Calculated properties

[r²SCAN] Mg2IrGe2 (space group C2/m) (remark: metallic, and in good metals electrons carry most of the heat): bulk over shear modulus = 2.66, longitudinal sound speed = 4.40 km/s, transverse sound speed = 2.20 km/s, mean sound speed = 2.47 km/s, Debye temperature = 281 K, minimum lattice thermal conductivity = 0.72 W/(m K)
[r²SCAN] chromium manganese nickel silicide Cr3Mn3Ni16Si7 (space group R3m): net moment = 0.32 μB per atom
[r²SCAN] gadolinium nickel aluminum sulfide Gd3NiAlS7 (space group P63): volume = 20.7 Å³ per atom
[r²SCAN] Pd5TlTe (space group P4/mmm): permittivity at 633 nm (ε1) = -11, permittivity at 633 nm (ε2) = 23